First-principles data

P on the O site in orthorhombic AlOCl (aluminum chloride oxide) (#59) (1 in every 8 substituted) was studied in PBE+D3, where its M_tot per cell equals 1 μB and its highest spin moment of any atom equals 0.583 μB. S substituting for N (next to 2 Mg and 3 Ti) in MgTiN2 (Pnma) (1 in 16) was studied in DFT-PBE (remark: doubtful), where its M_tot per cell equals 0.252 μB and its highest spin moment of any atom equals 0.047 μB. Sn on the In site in chalcopyrite lithium indium ditelluride (1 in every 8 substituted) was studied in DFT-PBEsol (remark: doubtful), where its M_tot per cell equals 0.090 μB and its highest spin moment of any atom equals 0.014 μB. Within optB88-vdW, a neutral vacant Ba site in tetragonal BaGeLi2S4 (#121) (32 atoms/cell) (remark: doubtful: the moment doesn't fit the electron count, so bands are partly filled on this k-mesh) is found to have a M_tot per cell of 1.737 μB and a highest spin moment of any atom of 0.111 μB. Within DFT-PBE, Cd on the Na site in villiaumite (sodium fluoride) (1 in every 16 substituted) is found to have a M_tot per cell of 0.988 μB and a highest spin moment of any atom of 0.235 μB. Within DFT-PBE, a neutral vacant Na site (site 2 of 2) in orthorhombic F8Na3Zr (#63) (24 atoms/cell) (remark: doubtful) is found to have a M_tot per cell of 0.333 μB and a highest spin moment of any atom of 0.125 μB. A neutral vacant Al site (site 2 of 2) in trigonal AlGa2N3 (#156) (36 atoms/cell) was studied in PBE+D3, where its M_tot per cell equals 3 μB and its highest spin moment of any atom equals 0.601 μB. Within vdW-DF-C09, Sb on the Sn site in 2H-stannic sulfide (#164) (-2.4% biaxial strain in the (0001) plane, 1/9 doping) (remark: doubtful) is found to have a M_tot per cell of 0.007 μB and a highest spin moment of any atom of 0.001 μB. B substituting for Ge (site 1 of 3) in SnGe3Si2N8 (Pm) (1 in 6) was studied in optB86b-vdW (remark: doubtful), where its M_tot per cell equals 0.345 μB and its highest spin moment of any atom equals 0.107 μB. Within DFT-PBE, a neutral vacant Ta site in monoclinic NbO5Ta (#6) (28 atoms/cell) (remark: doubtful: the moment doesn't fit the electron count, so bands are partly filled on this k-mesh) is found to have a M_tot per cell of 4.592 μB and a highest spin moment of any atom of 0.871 μB. Within DFT-PBEsol, a neutral Zn vacancy (site 5 of 5) in Zn5S4Se (Cm) (30-atom cell) (remark: doubtful) is found to have a M_tot per cell of 0.460 μB and a highest spin moment of any atom of 0.062 μB. Within DFT-PBEsol, Pb on the Ga site (site 2 of 3) in trigonal Al5Ga3N8 (#156) (x_Pb = 16.7%) (remark: doubtful: the moment doesn't fit the electron count, so bands are partly filled on this k-mesh) is found to have a M_tot per cell of 0.618 μB and a highest spin moment of any atom of 0.181 μB. Within DFT-PBE, a neutral vacant Si site (next to 2 Ge and 2 Si) in orthorhombic GeSi (#26) (24 atoms/cell) is found to have a M_tot per cell of 0.091 μB and a highest spin moment of any atom of 0.009 μB. V substituting for Ti (site 1 of 2) in HfZrTi2O8 (Cmm2) (12.5% V) was studied in PBEsol+U, where its M_tot per cell equals 0.999 μB and its highest spin moment of any atom equals 1.004 μB. Within DFT-PBEsol, Fe on the Si site (site 6 of 7) in monoclinic C6Ge2Si7Sn (#6) (x_Fe = 7.14%) (remark: doubtful: the cells may differ in a second way, such as a distortion that only some of them made, so their differences needn't come from the stated change) is found to have a M_tot per cell of 2.505 μB and a highest spin moment of any atom of 1.854 μB. Cl on the Se site (site 1 of 4) in trigonal HfSSe (#156) (x_Cl = 25%) was studied in DFT (r2SCAN) (remark: doubtful), where its M_tot per cell equals 0.409 μB and its highest spin moment of any atom equals 0.199 μB. P on the Si site in 2H-carborundum (1 in every 18 substituted) was studied in DFT-PBE (remark: doubtful), where its M_tot per cell equals 0.244 μB and its highest spin moment of any atom equals 0.014 μB. A neutral In-on-P antisite defect (site 3 of 5) in rhombohedral AlGa3InP5 (#160) (40 atoms/cell) was studied in DFT (r2SCAN) (remark: doubtful), where its M_tot per cell equals 0.222 μB and its highest spin moment of any atom equals 0.018 μB. A neutral Be vacancy in BeSO4 (I-4) (30-atom cell) was studied in DFT-PBE, where its M_tot per cell equals 2 μB and its highest spin moment of any atom equals 0.294 μB. Zn substituting for Ga in 2H-CuGaO2 (P63/mmc) (12.5% Zn) was studied in DFT-PBE, where its M_tot per cell equals 1.007 μB and its highest spin moment of any atom equals 0.106 μB. Within DFT-PBE, a neutral Li-on-As antisite defect in rhombohedral AsBiLi2O6 (#146) (40 atoms/cell) is found to have a M_tot per cell of 4 μB and a highest spin moment of any atom of 0.549 μB. Within DFT-PBE, a neutral vacant Nb site in orthorhombic La3NbO7 (#63) (44 atoms/cell) is found to have a M_tot per cell of 4.997 μB and a highest spin moment of any atom of 0.560 μB. Neutral interstitial H in beta-trisilicon tetranitride (42 atoms/cell) was studied in TPSS (remark: doubtful: the moment doesn't fit the electron count, so bands are partly filled on this k-mesh), where its M_tot per cell equals 0.570 μB and its highest spin moment of any atom equals 0.017 μB. N on the O site (3-fold site) in rhombohedral Al2GaInO6 (#146) (x_N = 16.7%) was studied in DFT-PBEsol, where its M_tot per cell equals 1 μB and its highest spin moment of any atom equals 0.271 μB. W on the vanadium site in perovskite F3RbV (1 in every 8 substituted) was studied in DFT-PBEsol, where its M_tot per cell equals 0.926 μB and its highest spin moment of any atom equals 2.551 μB. Within DFT (r2SCAN), Sn on the Sb site in trigonal In3P2Sb (#156) (1 in every 4 substituted) (remark: doubtful: the moment doesn't fit the electron count, so bands are partly filled on this k-mesh) is found to have a M_tot per cell of 0.666 μB and a highest spin moment of any atom of 0.143 μB. Within hybrid DFT (HSE06), Bi on the S site in 2H-moly disulfide (+3.6% biaxial strain in the (0001) plane, 1/16 doping) (remark: doubtful) is found to have a M_tot per cell of 0.500 μB and a highest spin moment of any atom of 0.107 μB. Within DFT-PBEsol, Bi on the Mg site (4-fold site) in hexagonal Mg2O8Ti3 (#186) (1 in every 4 substituted) (remark: doubtful: the moment doesn't fit the electron count, so bands are partly filled on this k-mesh) is found to have a M_tot per cell of 0.607 μB and a highest spin moment of any atom of 0.161 μB. N on the O site (next to 1 Ge and 2 Ti) in monoclinic GeHfO8Ti2 (#10) (1 in every 16 substituted) was studied in DFT-PBE, where its M_tot per cell equals 1 μB and its highest spin moment of any atom equals 0.586 μB. Within DFT-PBE, a neutral vacant As site in trigonal AsIn3P2 (#156) (24 atoms/cell) (remark: doubtful: the moment doesn't fit the electron count, so bands are partly filled on this k-mesh) is found to have a M_tot per cell of 0.543 μB and a highest spin moment of any atom of 0.055 μB. Within PBE+D3(BJ), As substituting for S (site 2 of 4) in HfSn3S8 (P2/m) (6.25% As) (remark: doubtful) is found to have a M_tot per cell of 0.251 μB and a highest spin moment of any atom of 0.065 μB. A neutral vacant Ba site in orthorhombic BaO2 (barium dioxide) (#71) (-1.6% biaxial strain in the (100) plane, 24-atom supercell) was studied in DFT-PBE, where its M_tot per cell equals 2 μB and its highest spin moment of any atom equals 0.205 μB.